Calculated properties

Compound & Method & Remark & Result \\
\hline
Σ73 (981)[-111] symmetric tilt grain boundary in fcc Al & r2SCAN & not checked against measurements; a lower structure may exist; may depend on the cell's size & work of separation to the crystal's plain, relaxed faces 1.79 J/m² \\
(22-45) twin interface in MoP (WC type) & r2SCAN & not checked against measurements & work of separation to the crystal's plain, relaxed faces 2.83 J/m²; work of cleaving the perfect crystal on the boundary's planes 4.73 J/m² \\
Σ9 (7 7 10)/(-1 -1 14)[1-10] asymmetric tilt grain boundary in bcc Ta & r2SCAN & not checked against measurements; may depend on the cell's size & work of separation to the crystal's plain, relaxed faces 4.32 J/m² \\
Σ53 (6-41)[11-2] symmetric tilt grain boundary in diamond-cubic Si & r2SCAN & not checked against measurements; may depend on the cell's size & work of separation to the crystal's plain, relaxed faces 2.82 J/m² \\
the Σ99 (771)[1-10] symmetric tilt grain boundary in fcc Ag & r2SCAN & not checked against measurements; a lower structure may exist; may depend on the cell's size & work of separation to the crystal's plain, relaxed faces 1.79 J/m² \\
Σ49 (853)[-111] symmetric tilt grain boundary in bcc W & r2SCAN & not checked against measurements & work of separation to the crystal's plain, relaxed faces 5.16 J/m²; work of cleaving the perfect crystal on the boundary's planes 7.64 J/m² \\
the Σ29 (730)[001] symmetric tilt grain boundary in rock-salt TiN & r2SCAN & not checked against measurements & work of separation to the crystal's plain, relaxed faces 2.38 J/m²; work of cleaving the perfect crystal on the boundary's planes 4.36 J/m² \\